DFT results

## a-InGaZnO4 obtained at a quenching rate of 3 K ps⁻¹, Zn atom (neighbours O at 2.00, 2.03, 2.05 and 2.23 Å; H at 1.79 Å; nearest metal In at 2.93 Å; 1.79 Å from the defect) at interstitial H (charge -1; as H on metal; nearest metals Zn at 1.8 Å, In at 1.9 Å, Zn at 2.5 Å, In at 3.4 Å and Zn at 3.5 Å)
HSE06 on r2SCAN geometries results
remark: such values missed their lab check; a learned potential made the glass; usually not the lowest form at this charge; includes a lasting rearrangement of the glass
⁶⁷Zn NMR quadrupolar coupling parameter C_Q: 27.2 MHz
electric field gradient asymmetry parameter: 0.32